DFT results

1. CdIn2SnP4 in I-4: DD-RSH-CAM with spin-orbit coupling theoretical DD-RSH-CAM Eg(min. direct) − Eg(fundamental) 0.00 eV
2. rhombohedral Bi₆O₈Te in R-3, No. 148: DD-RSH-CAM with spin-orbit coupling theoretical DD-RSH-CAM Eg(min. direct) − Eg(fundamental) 0.08 eV
3. monoclinic Bi₂Mg₃O₆ in C2/m, No. 12: DD-RSH-CAM with spin-orbit coupling theoretical DD-RSH-CAM Eg(min. direct) − Eg(fundamental) 0.25 eV
4. tetragonal Bi₂Be₂SiO₇ in P-42₁m, No. 113: DD-RSH-CAM with spin-orbit coupling theoretical DD-RSH-CAM Eg(min. direct) − Eg(fundamental) 0.10 eV
5. Ga2Al4O9 in C2/m: DD-RSH-CAM with spin-orbit coupling theoretical DD-RSH-CAM Eg(min. direct) − Eg(fundamental) 0.11 eV
6. tetragonal SrAl₂ThO₆ in P4/nbm, No. 125: DD-RSH-CAM with spin-orbit coupling theoretical DD-RSH-CAM Eg(min. direct) − Eg(fundamental) 0.00 eV
7. triclinic MgAl₂Si₁₀O₂₄ in P1, No. 1: DD-RSH-CAM theoretical DD-RSH-CAM Eg(min. direct) − Eg(fundamental) 0.00 eV
8. tetragonal Li₃Al₃Sb₂Te₂Br₂ in P-4m2, No. 115: DD-RSH-CAM with spin-orbit coupling theoretical DD-RSH-CAM Eg(min. direct) − Eg(fundamental) 0.00 eV
9. monoclinic Li₂H₄TeO₆ in C2/m, No. 12: DD-RSH-CAM with spin-orbit coupling theoretical DD-RSH-CAM Eg(min. direct) − Eg(fundamental) 0.10 eV
10. hexagonal Zn₃Ga₂N₄ in P6₃/mmc, No. 194: DD-RSH-CAM with spin-orbit coupling theoretical DD-RSH-CAM Eg(min. direct) − Eg(fundamental) 0.00 eV
11. monoclinic BaWS₄ in P2₁/c, No. 14: DD-RSH-CAM with spin-orbit coupling theoretical DD-RSH-CAM Eg(min. direct) − Eg(fundamental) 0.00 eV
12. monoclinic ordered Hg₀.₇₅Zn₀.₂₅F in P2₁/c, No. 14: DD-RSH-CAM with spin-orbit coupling theoretical DD-RSH-CAM Eg(min. direct) − Eg(fundamental) 0.39 eV
13. cubic LiBa₄Lu₃H₆O₆ in Im-3m, No. 229: DD-RSH-CAM with spin-orbit coupling theoretical DD-RSH-CAM Eg(min. direct) − Eg(fundamental) 0.40 eV
14. tetragonal CuHgBeAlTe₄ in I-4, No. 82: DD-RSH-CAM with spin-orbit coupling theoretical DD-RSH-CAM Eg(min. direct) − Eg(fundamental) 0.00 eV
15. monoclinic HgZn₆O₇ in P2₁, No. 4: DD-RSH-CAM with spin-orbit coupling theoretical DD-RSH-CAM Eg(min. direct) − Eg(fundamental) 0.00 eV
16. cubic BeWO₄ in Pm-3n, No. 223: DD-RSH-CAM with spin-orbit coupling theoretical DD-RSH-CAM Eg(min. direct) − Eg(fundamental) 0.00 eV